Simulation summary

Formula; Space group; System; Theory; Result
cubic TiRu; Pm-3m; on the lattice of ZrRu; GGA-PBE; incompressibility 87 GPa
L1₀-ordered AuAg; -; -0.5% biaxial strain in the (100) plane; SevenNet-l3i5 (machine-learned potential); "elastic strain energy 0.270 meV/atom; avg. in-plane stress (+ = tension) -0.473 GPa"